First-principles data

crystal & space group & system & functional & remark & energy to exchange two nearby atoms [eV] \\
\hline
alpha-Mg3Bi2 & P-3m1 & Bi and Mg on each other's sites, charge: 0 & r²SCAN+rVV10 & - & 3.47 \\
yttrium ultraphosphate (YP5O14) & C2/c & one oxygen and one phosphorus atom with their lattice sites swapped, charge: 0 & r2SCAN & ends as another defect, in which an exchanged atom lies far from the site that it was given & 9.15 \\
CaAl12O19 & P63/mmc & Al and Ca on each other's sites, charge: 0 & r2SCAN & ends as another defect, in which an exchanged atom lies far from the site that it was given & 4.80 \\
ZnV2O4 & I4_1/a & one vanadium and one zinc atom with their lattice sites swapped, charge: 0 & r²SCAN+U & - & 1.21 \\
delafossite AgRhO2 & R-3m & Ag and Rh on each other's sites, charge: 0 & r2SCAN & - & 3.46 \\
In3AlSb4 & I-42m & one aluminum and one indium atom with their lattice sites swapped, charge: 0 & r²SCAN+rVV10 & - & 0.04 \\
chalcopyrite silver indium ditelluride & - & one silver and one indium atom with their lattice sites swapped, charge: 0 & r²SCAN+rVV10 & - & 0.84 \\
double perovskite La2NiTiO6 & - & one nickel and one titanium atom with their lattice sites swapped, charge: 0 & r²SCAN+U & - & 0.65 \\
Ga5P3Te3 & Pmm2 & Ga and Te on each other's sites, charge: 0 & r²SCAN+rVV10 & ends as another defect, in which an exchanged atom lies far from the site that it was given & 2.04 \\
Ni13In9 & C2/m & one indium and one nickel atom with their lattice sites swapped, charge: 0 & r2SCAN & - & 0.77 \\
C14 YRu2 & - & one ruthenium and one yttrium atom with their lattice sites swapped, charge: 0 & r2SCAN & - & 3.15 \\
A15 triniobium germanide & - & one germanium and one niobium atom with their lattice sites swapped, charge: 0 & r2SCAN & - & 0.58 \\
Zr5Sn3 & P6_3/mcm & one tin and one zirconium atom with their lattice sites swapped, charge: 0 & r2SCAN & ends as another defect, in which an exchanged atom lies far from the site that it was given & 3.71 \\
aluminum orthovanadate (AlVO4) & P-1 & one aluminum and one vanadium atom with their lattice sites swapped, charge: 0 & r2SCAN & - & 1.89 \\
D8m pentatungsten trisilicide & - & one silicon and one tungsten atom with their lattice sites swapped, charge: 0 & r2SCAN & - & 2.07 \\
NiAs-type PtSn & P6_3/mmc & one platinum and one tin atom with their lattice sites swapped, charge: 0 & r2SCAN & - & 3.15 \\